DFT results

## CoSi2 (Fm-3m), randomly placed F atoms on Co sites, 2.9 per 100 lattice sites, or 9% of the Co sites
PBEsol results
remark: many defects may have changed form on relaxing; not fully relaxed
typical F–F nearest-neighbor distance: 5.25 Å
typical d_NN(F→Co): 2.87 Å
typical d_NN(F→Si): 1.83 Å
typical Co–Co nearest-neighbor distance: 3.72 Å
typical d_NN(Co→Si): 2.23 Å
typical Si–Si nearest-neighbor distance: 2.58 Å